Simulation summary

When +1.5%-strained Rh/Ru(0001) at 180 °C is calculated with VASP (RPBE), the d-band centre is -1.83 eV, the lowest exchange energy with the second layer is 0.40 eV, the CO adsorption energy is -1.39 eV and the CO coverage is 0.32 ML.
When Pt3Pd/Pt(111) at 50 °C is calculated with VASP (RPBE), the d-band centre is -1.95 eV, the lowest exchange energy with the second layer is -0.07 eV, the M-CO stretch of atop CO is 508 cm⁻¹, the desorption temperature is 423 K and the CO coverage is 0.75 ML.
We ran VASP (RPBE) on Rh supported on Ru-covered Ir(111) at 50°C under an external strain of −1% and found that its d-band centre is -1.92 eV, its lowest exchange energy with the second layer is 0.41 eV, its CO adsorption energy is -1.38 eV and its M-CO stretch of atop CO is 459 cm⁻¹.
We ran VASP (RPBE) on a layer of rhodium on the (111) face of iridium and found that its d-band centre is -1.82 eV, its lowest exchange energy with the second layer is -0.02 eV, its height of OH above the scaling line is -0.07 eV and its overpotential of oxygen reduction is 1.25 V.
When the (111) surface of palladium strained by −2% and held at 200 °C is calculated with VASP (RPBE), the d-band centre is -1.61 eV, the lowest exchange energy with the second layer is 0.00 eV, the M-CO stretch of atop CO is 442 cm⁻¹ and the desorption temperature is 486 K.
When Rh(111), 200 °C is calculated with our DFT code (PBE), the d-band centre is -1.98 eV, the lowest exchange energy with the second layer is 0.00 eV, the CO adsorption energy is -1.82 eV, the C-O stretch of atop CO is 2029 cm⁻¹ and the CO coverage is 0.75 ML.
We ran VASP (RPBE) on the Pt overlayer on Ru(0001) at a temperature of 200 °C and found that its d-band centre is -2.45 eV, its lowest exchange energy with the second layer is 0.61 eV, its C-O stretch of atop CO is 2078 cm⁻¹ and its desorption temperature is 318 K.
When the Pt3Ag overlayer on Co-covered Rh(111) (strain −1%) is calculated with RPBE, the d-band centre is -2.65 eV, the lowest exchange energy with the second layer is 0.41 eV and the height of OH above the scaling line is 0.07 eV.